DFT results

Crystal  Case  Method  Remark  Result
the gas-phase reaction MoOF4 + SiH(NH2)3 → MoH(OSi(NH2)3)F4  second reactant: a molecular model of a hydride on nitride; surface modeled: silicon nitride  ωB97X-D3(BJ)  another of the model's groups binds in the highest saddle, which may lie too low  entropy change from separated reactants to the transition state on the singlet potential energy surface at 298 K and 1 bar -199.4 J/(mol K); ΔZPVE from the separated reactants to the singlet TS 12.6 kJ/mol
gas-phase reaction SiCl3(CH2CH2CH3) + Si(OH)3(Si(OH)3) → Si(OH)3(SiCl2(CH2CH2CH3)) + SiCl(OH)3  second reactant: a molecular model of an oxygen vacancy, which is an Si-Si bond; surface modeled: silica  ωB97X-D3(BJ)  another of the model's groups binds in the highest saddle, which may lie too low  entropy change from separated reactants to the transition state on the singlet potential energy surface at 298 K and 1 bar -234.7 J/(mol K); ΔZPVE from the separated reactants to the singlet TS 10.9 kJ/mol
formation of Ti(SiCl₂F)F₃ from TiF₄ and SiCl₂ via gas-phase insertion  -  ωB97X-D3(BJ)  -  entropy change from separated reactants to the transition state on the singlet potential energy surface at 298 K and 1 bar -153.1 J/(mol K); ΔZPVE from the separated reactants to the singlet TS 2.1 kJ/mol
the gas-phase protolysis Ir(acac)(cod) + HI → Ir(cod)I + Hacac  Hacac: acetylacetone (enol), acac: acetylacetonate, cod: 1,5-cyclooctadiene  ωB97X-D3(BJ)  -  entropy change from separated reactants to the transition state on the singlet potential energy surface at 298 K and 1 bar -145.6 J/(mol K); ΔZPVE from the separated reactants to the singlet TS -0.3 kJ/mol
gas-phase reaction Si(CH3)3(OCH3) + Si(NH2)(OSiH3)3 → Si(CH3)3(NHSi(OSiH3)3) + CH3OH  second reactant: a molecular model of an amino group on oxide; surface modeled: silicon oxynitride  ωB97X-D3(BJ)  -  entropy change from separated reactants to the transition state on the singlet potential energy surface at 298 K and 1 bar -252.4 J/(mol K); ΔZPVE from the separated reactants to the singlet TS 16.6 kJ/mol
gas-phase abstraction Co(tmeda)Cl2 + CH3 → Co(CH3N(CH3)CH2CHN(CH3)CH3)Cl2 + CH4  tmeda: tetramethylethylenediamine  ωB97X-D3(BJ)  spin-contaminated  standard entropy of activation at 298 K (p° = 1 bar) on the triplet surface with respect to infinitely separated reactants -137.2 J/(mol K); zero-point vibrational energy (ZPVE) contribution to the enthalpy of activation from the isolated reactants on the triplet surface -3.6 kJ/mol
addition WOCl₄(g) + H₂(g) → WH(OH)Cl₄(g)  -  ωB97X-D3(BJ)  -  entropy change from separated reactants to the transition state on the singlet potential energy surface at 298 K and 1 bar -111.1 J/(mol K); ΔZPVE from the separated reactants to the singlet TS 11.0 kJ/mol
gas-phase reaction HfI4 + Si(OH)2(OSiH3)2 → Hf(OSi(OH)(OSiH3)2)I3 + HI  second reactant: a molecular model of a geminal silanol; surface modeled: silica  ωB97X-D3(BJ)  another of the model's groups binds in the highest saddle, which may lie too low  entropy change from separated reactants to the transition state on the singlet potential energy surface at 298 K and 1 bar -221.4 J/(mol K); ΔZPVE from the separated reactants to the singlet TS -7.9 kJ/mol
vapor-phase abstraction reaction of SiH₃Cl with hydrogen atoms producing SiH₃ and HCl  -  ωB97X-D3(BJ)  -  ΔS‡(298 K, 1 bar) relative to separated reactants on the doublet surface -88.6 J/(mol K); ZPE correction to the doublet barrier height measured from the isolated reactants 1.1 kJ/mol
gas-phase reaction HfCl4 + HOSiH2OSiH2OH → Hf(OSiH2OSiH2OH)Cl3 + HCl  second reactant: a molecular model of a pair of neighbouring silanols; surface modeled: silica  ωB97X-D3(BJ)  another of the model's groups binds in the highest saddle, which may lie too low  entropy change from separated reactants to the transition state on the singlet potential energy surface at 298 K and 1 bar -203.3 J/(mol K); ΔZPVE from the separated reactants to the singlet TS -5.2 kJ/mol
gas-phase ligand-exchange reaction SiCl(CH₃)₃ + AlH₃ → SiH(CH₃)₃ + AlH₂Cl  -  ωB97X-D3(BJ)  -  entropy change from separated reactants to the transition state on the singlet potential energy surface at 298 K and 1 bar -148.4 J/(mol K); ΔZPVE from the separated reactants to the singlet TS 11.6 kJ/mol
the gas-phase silylation SiBr4 + SiH4 → SiH3SiBr3 + HBr  -  ωB97X-D3(BJ)  -  entropy change from separated reactants to the transition state on the singlet potential energy surface at 298 K and 1 bar -126.0 J/(mol K); ΔZPVE from the separated reactants to the singlet TS -0.7 kJ/mol
the gas-phase reaction Ru(tmm)(CO)2 + Si(CH3)(OSiH3)3 → Ru(Si(OSiH3)3)(CH3)(tmm)(CO)2  second reactant: a molecular model of a methyl; surface modeled: a low-k organosilicate; tmm: trimethylenemethane  ωB97X-D3(BJ)  -  entropy change from separated reactants to the transition state on the singlet potential energy surface at 298 K and 1 bar -222.3 J/(mol K); ΔZPVE from the separated reactants to the singlet TS 6.6 kJ/mol
gas-phase reaction Zr(N(CH3)2)4 + cyclo[NHSiH2NHSiH2] → Zr(cyclo[NSiH2NHSiH2])(N(CH3)2)3 + HN(CH3)2  second reactant: a molecular model of a silazane ring of two Si; surface modeled: silicon nitride  ωB97X-D3(BJ)  a structure keeps a stray imaginary mode  entropy change from separated reactants to the transition state on the singlet potential energy surface at 298 K and 1 bar -198.1 J/(mol K); ΔZPVE from the separated reactants to the singlet TS -0.3 kJ/mol
gas-phase reaction of WCl₆ with (CH₃)₂NNH₂ to form W(CH₃N(CH₃)NH)Cl₅ by proton transfer and HCl elimination  -  ωB97X-D3(BJ)  -  entropy change from separated reactants to the transition state on the singlet potential energy surface at 298 K and 1 bar -197.1 J/(mol K); ΔZPVE from the separated reactants to the singlet TS 8.4 kJ/mol
the gas-phase abstraction Ru(EtCp)(dmpd) + H → Ru(cyclo[C(CHCH3)CHCHCHCH])(dmpd) + H2  dmpd: 2,4-dimethylpentadienyl  ωB97X-D3(BJ)  -  ΔS‡(298 K, 1 bar) relative to separated reactants on the doublet surface -98.9 J/(mol K); ZPE correction to the doublet barrier height measured from the isolated reactants -6.6 kJ/mol